We ran r²SCAN+rVV10 on the reaction MoO2Cl2 → MoO2Cl* + Cl* at a full inhibitor layer of aniline (bound by aniline → C6H6N* + ½ H2; 3.3 per nm²) on clean (101̄0) facet of Ru (0.92 nm² supercell) (remark: not checked against measurements; an unconfirmed saddle; r2SCAN+rVV10's magnetism here may be an artefact; the inhibitors move aside, over an unknown barrier) and found that its saddle-point energy relative to the isolated reactants is -0.24 eV and its E_a from the adsorbed state is 0.88 eV. When tricarbonyl(trimethylenemethane)ruthenium adsorbed on a full inhibitor layer of 1,2-ethanedithiol (bound by ethanedithiol + NH2* → C2H5S2* + NH3; 3.4 per nm²), less one molecule per cell, on NH₂/NH-terminated amorphous Si₃N₄ (4.3 NH₂/nm², 4.3 NH/nm²) (supercell area 1.16 nm², p_gas = 10 Pa) is calculated with transition-state theory on rev-vdW-DF2//r²SCAN+rVV10 (remark: not checked against measurements; one patch of a glass that a learned potential made; the reference layer relaxed to a lower form; the slab has a lower form; with estimated vibrations), the log10(θ) at adsorption-desorption equilibrium for the intact molecule, 250 °C, reactions ignored is -7.8. When the reaction O-H* + Ru(EtCp)(dmpd) → O-Ru(EtCp)* + Hdmpd (Ru(EtCp)(dmpd) = (2,4-dimethylpentadienyl)(ethylcyclopentadienyl)ruthenium) on amorphous WO₃ with an OH density of 4.1 nm⁻², as a model of native W oxide (1.46 nm² supercell) is calculated with r²SCAN+rVV10 (remark: one patch of a glass that a learned potential made), the length of the new Ru-O bond in the product is 2.02 Å. When the reaction Ru(dmbd)(CO)3 → Ru(dmbd)(CO)2* + CO (Ru(dmbd)(CO)3 = tricarbonyl(2,3-dimethylbutadiene)ruthenium) on bare amorphous Al₂O₃ substrate (supercell area 1.11 nm², p_gas = 10 Pa) is calculated with transition-state theory on r²SCAN+rVV10 (remark: this method missed its lab check on sticking probabilities; one patch of a glass that a learned potential made), the Arrhenius activation energy for reaction from the adsorbed state (250 °C) is 1.17 eV, the log10 of the first-order pre-exponential factor for reaction of the adsorbed species in s⁻¹ at 250 °C is 13.6, the log10(k/s⁻¹) from the adsorbed state at 250 °C is 2.2, the common logarithm of the rate coefficient for the reverse process (per second) at 250 °C is 10.4 and the log10 of the reaction probability per impingement at T = 250 °C is -6.2. We ran transition-state theory on r²SCAN+rVV10 on the reaction [C6H6N]* + Ru(EtCp)(NC4H4) → EtCp* + [C6H6N]Ru(NC4H4) (Ru(EtCp)(NC4H4) = (ethylcyclopentadienyl)(pyrrolyl)ruthenium) at a full inhibitor layer of aniline (bound by aniline → C6H6N* + ½ H2; 5.4 per nm²) on clean (111) facet of Cu (supercell area 1.48 nm², p_gas = 10 Pa) (remark: not checked against measurements; a higher saddle may lie on the way; a surface atom is drawn up, over an unknown barrier; no saddle was found; the products lie above the transition state; with estimated vibrations) and found that its log10 of the reaction probability per impingement at T = 250 °C is -46.8. We ran transition-state theory on rev-vdW-DF2//r²SCAN+rVV10 on the reaction MoO2Br2 → MoO2Br* + Br* at a full inhibitor layer of butanethiol (bound by BuSH → C4H9S* + ½ H2; 6.1 per nm²) on bare W(110) (1.48 nm² cell, gas at 10 Pa) (remark: not checked against measurements; from a constrained structure, not a true saddle; the adsorbed precursor is ionized, so this holds only at about one per cell; the inhibitors move aside, over an unknown barrier; the top may be a constrained point on the way into the layer; with estimated vibrations) and found that its Arrhenius activation energy for reaction from the adsorbed state (400 °C) is 3.12 eV and its log10(k/s⁻¹) from the adsorbed state at 400 °C is -11.2. When the reaction TiBr4 → TiBr3* + Br* at a full inhibitor layer of aniline (bound by aniline → C6H6N* + ½ H2; 4.5 per nm²), less one molecule per cell, on TiN(100) (clean surface) (supercell area 1.78 nm², p_gas = 10 Pa) is calculated with transition-state theory on optB88-vdW//r²SCAN+rVV10 (remark: not checked against measurements; from a constrained structure, not a true saddle; the top may be a constrained point on the way into the layer; with estimated vibrations), the log10(k/s⁻¹) from the adsorbed state at 400 °C is 8.8. When the reaction AlH3(NMe3) → AlH3* + NMe3 (AlH3(NMe3) = trihydrido(trimethylamine)aluminium) on a-SiO₂ (4.1 OH/nm²) (1.45 nm² supercell) is calculated with r²SCAN+rVV10 (remark: one patch of a glass that a learned potential made; the slab has a lower form), the length of the new Al-O bond in the product is 1.96 Å. When the reaction MoCl5 → MoCl4* + Cl* at a full inhibitor layer of 3-hexyne (bound by hexyne + H* → C6H11*; 2.8 per nm²) on wurtzite-type CoO(0001) surface with a bridging OH coverage of 5.7 nm⁻² (model of the native oxide of Co) (supercell area 1.40 nm², p_gas = 10 Pa) is calculated with transition-state theory on rev-vdW-DF2//r²SCAN+rVV10 (remark: not checked against measurements; from a constrained structure, not a true saddle; its electronic state is in doubt; this method nearly closes the oxide's gap; with estimated vibrations), the common logarithm of the rate coefficient for the reverse process (per second) at 400 °C is 4.6. When the reaction O-H* + Ru(EtCp)2 → O-Ru(EtCp)* + EtCpH (Ru(EtCp)2 = bis(ethylcyclopentadienyl)ruthenium) at a full inhibitor layer of pyridine (bound by pyridine → C5H4N* + H*; 2.0 per nm²) on amorphous MoO₃ with an OH density of 4.1 nm⁻², as a model of native Mo oxide (supercell area 1.46 nm², p_gas = 10 Pa) is calculated with transition-state theory on optB88-vdW//r²SCAN+rVV10 (remark: not checked against measurements; a structure isn't fully relaxed; its electronic state is in doubt; one patch of a glass that a learned potential made; with estimated vibrations), the E_a,des of the gaseous product at 250 °C (Arrhenius) is 1.12 eV and the log10[k_des(product) (s⁻¹)] at 250 °C is 7.9. When the reaction [C4H9O3P]H* + MoCl5 → [C4H9O3P]MoCl4* + HCl at a full inhibitor layer of butylphosphonic acid (bound by BuPO3H2 → PC4H10O3* + ½ H2; 5.2 per nm²) on bare cubic-phase TaN(100) with a distortion (supercell area 1.54 nm², p_gas = 10 Pa) is calculated with transition-state theory on rev-vdW-DF2//r²SCAN+rVV10 (remark: not checked against measurements; each molecule is taken to wait as the bound ion; the ideal slab's distortion is peculiar to this cell; with estimated vibrations), the common logarithm of the rate coefficient for the reverse process (per second) at 400 °C is 12.7 and the log10 of the reaction probability per impingement at T = 400 °C is -18.0. When the reaction CoCp(CO)2 → Co(C5H5)(CO)* + CO* (CoCp(CO)2 = dicarbonyl(cyclopentadienyl)cobalt) at a full inhibitor layer of acetylacetone (enol) (bound by Hacac → C5H7O2* + ½ H2; 2.7 per nm²), less one molecule per cell, on clean (0001) facet of Co (1.47 nm² supercell) is calculated with r²SCAN+rVV10 (remark: not checked against measurements; a structure isn't fully relaxed), the reaction energy to the adsorbed products, relative to the separated reactants is -2.15 eV.